cerium molybdenum silicide CeMoSi [P4/nmm] by r²SCAN+rVV10 (remark: doubtful: it includes the strain energy of another functional's geometry) => enthalpy of formation -0.37 eV atom⁻¹